reaction Ni(Me-amd)2(g) + Al(C2H5)3(g) → Ni(s) + Al(Me-amd)(C2H5)2(g) + CH3NC(CH3)NCH2(g) + C2H6(g), Me-amd: N,N'-dimethylacetamidinate
functional: ωB97M(2) with measured sublimation enthalpies
remark: the same calculation in ωB97M-V missed its lab check
reaction enthalpy at 298 K: -1.27 eV

reaction Ti(CH3)2Cp2(g) + 6 SiH2I2(g) → TiSi2(s) + 6 C2H4(g) + 4 SiI2(g) + 4 HI(g)
functional: CCSD(T) with measured sublimation enthalpies and rev-vdW-DF2's formation energy of the solid
reaction enthalpy at 298 K: 8.84 eV